Computed values

Calculations on AlSe (P63mc) with HSE06 yield a computed minimum direct energy gap of 2.95 eV and a computed band gap in the presence of spin-orbit coupling of 1.82 eV.
Calculations on hexagonal YLaH<sub>2</sub>Cl<sub>4</sub> (#187) with HSE06 yield a computed minimum direct energy gap of 5.27 eV and a computed band gap in the presence of spin-orbit coupling of 5.26 eV.
With r²SCAN, we obtain for trigonal InCdLiCl<sub>6</sub> (#163) a computed minimum direct energy gap of 3.08 eV.
With GW (G₀W₀@r²SCAN), we obtain for rock-salt KCl (Fm-3m) a computed minimum direct energy gap of 8.60 eV, a QP renormalization factor Z<sub>VBM</sub> of 0.82 and a quasiparticle renormalization factor Z at the CBM of 0.88. Experiment gives it a band gap of 8.5 eV (NaCl type).
Calculations on Lu(OH)3 (R-3) with HSE06 yield a computed minimum direct energy gap of 6.66 eV, a computed band gap in the presence of spin-orbit coupling of 6.56 eV and a computed minimum direct band gap with spin-orbit coupling of 6.62 eV.
With HSE06, we obtain for monoclinic Cr<sub>2</sub>Tl<sub>3</sub>SbSe<sub>6</sub> (#12) a computed minimum direct energy gap of 0.25 eV.
With HSE06, we obtain for tetragonal CuBaSeF (#129) a computed minimum direct energy gap of 2.55 eV and a computed band gap in the presence of spin-orbit coupling of 2.50 eV. Measurements on CuBaSeF (P4/nmm) find a band gap of 3.0 eV (P4/nmm, 298 K, bulk, undoped) and a band gap of 3.0 eV (298 K, bulk sample, undoped).
With HSE06, we obtain for monoclinic C<sub>6</sub>H<sub>4</sub>Ag<sub>2</sub>AsNO<sub>6</sub> (#4) a computed minimum direct energy gap of 2.03 eV and a computed band gap in the presence of spin-orbit coupling of 2.01 eV.
With r²SCAN, we obtain for orthorhombic ScLa<sub>3</sub>S<sub>6</sub> (#58) a computed minimum direct energy gap of 0.89 eV.
Calculations on double perovskite DyNaCs<sub>2</sub>Cl<sub>6</sub> with HSE06 (remark: 4f levels left out) yield a computed minimum direct energy gap of 6.60 eV.
With HSE06, we obtain for trigonal Tl<sub>3</sub>ScB<sub>2</sub>O<sub>6</sub> (#164) a computed minimum direct energy gap of 3.45 eV, a computed band gap in the presence of spin-orbit coupling of 3.18 eV and a computed minimum direct band gap with spin-orbit coupling of 3.29 eV.
Calculations on C13H10BrN3O3 (P-1) with HSE06 yield a computed minimum direct energy gap of 3.72 eV and a computed band gap in the presence of spin-orbit coupling of 3.62 eV.
With HSE06, we obtain for monoclinic Sn<sub>2</sub>P<sub>2</sub>O<sub>12</sub>S (#9) a computed minimum direct energy gap of 5.29 eV, a computed band gap in the presence of spin-orbit coupling of 5.29 eV and a computed minimum direct band gap with spin-orbit coupling of 5.29 eV.
With r²SCAN+rVV10, we obtain for triclinic C<sub>26</sub>H<sub>22</sub>N<sub>4</sub>O<sub>6</sub> (#2) a computed minimum direct energy gap of 1.74 eV.
With HSE06, we obtain for monoclinic NaCrO<sub>5</sub>P (#15) a computed minimum direct energy gap of 1.60 eV.
Calculations on C4H4CuN3O3 (Pnma) with r²SCAN+rVV10 yield a computed minimum direct energy gap of 1.06 eV.
Calculations on BaAu2SnSe4 (I222) with HSE06 yield a computed minimum direct energy gap of 1.23 eV, a computed band gap in the presence of spin-orbit coupling of 1.20 eV and a computed minimum direct band gap with spin-orbit coupling of 1.20 eV.
With HSE06, we obtain for orthorhombic Y<sub>2</sub>OSe<sub>2</sub> (#72) a computed minimum direct energy gap of 2.00 eV and a computed band gap in the presence of spin-orbit coupling of 1.22 eV.
Calculations on triclinic RuCu<sub>2</sub>KBr<sub>8</sub> (#2) with HSE06 yield a computed minimum direct energy gap of 0.84 eV.
With HSE06, we obtain for monoclinic RuCoF<sub>5</sub> (#15) a computed minimum direct energy gap of 2.65 eV.
With HSE06, we obtain for monoclinic W<sub>2</sub>AcTlO<sub>8</sub> (#15) a computed minimum direct energy gap of 5.02 eV, a computed band gap in the presence of spin-orbit coupling of 4.81 eV and a computed minimum direct band gap with spin-orbit coupling of 4.87 eV.
Calculations on triclinic C<sub>7</sub>H<sub>6</sub>CuIN<sub>4</sub> (#2) with HSE06 yield a computed minimum direct energy gap of 2.52 eV, a computed band gap in the presence of spin-orbit coupling of 2.43 eV and a computed minimum direct band gap with spin-orbit coupling of 2.46 eV.
Calculations on monoclinic YCe<sub>2</sub>Li<sub>3</sub>Se<sub>6</sub> (#12) with HSE06 yield a computed minimum direct energy gap of 2.92 eV.
With r²SCAN+rVV10, we obtain for hexagonal GdHAt<sub>2</sub> (#194) a computed minimum direct energy gap of 2.46 eV and a computed band gap in the presence of spin-orbit coupling of 1.66 eV.
With HSE06, we obtain for Ca6Si2NH (P21/c) a computed minimum direct energy gap of 1.36 eV and a computed band gap in the presence of spin-orbit coupling of 1.35 eV.
With HSE06, we obtain for trigonal VSnCsBr<sub>6</sub> (#149) a computed minimum direct energy gap of 1.08 eV and a computed band gap in the presence of spin-orbit coupling of 1.01 eV.
With HSE06, we obtain for KPaAs2 (R-3m) a computed minimum direct energy gap of 2.01 eV, a computed band gap in the presence of spin-orbit coupling of 1.88 eV and a computed minimum direct band gap with spin-orbit coupling of 1.97 eV.
With HSE06, we obtain for InHfTaO6 (P-31c) a computed minimum direct energy gap of 4.80 eV, a computed band gap in the presence of spin-orbit coupling of 4.63 eV and a computed minimum direct band gap with spin-orbit coupling of 4.80 eV.
With HSE06, we obtain for C32H28CuN4O8 (P-1) a computed minimum direct energy gap of 2.28 eV.
With HSE06, we obtain for monoclinic AgNaCl<sub>4</sub> (#14) a computed minimum direct energy gap of 1.89 eV and a computed band gap in the presence of spin-orbit coupling of 1.89 eV.
Calculations on triclinic Zr<sub>4</sub>Sr<sub>4</sub>O<sub>11</sub> (#1) with HSE06 yield a computed minimum direct energy gap of 1.28 eV and a computed band gap in the presence of spin-orbit coupling of 1.14 eV.
Calculations on triclinic C<sub>14</sub>H<sub>14</sub>Cl<sub>2</sub>CuN<sub>2</sub>O<sub>2</sub> (#2) with HSE06 yield a computed minimum direct energy gap of 3.32 eV.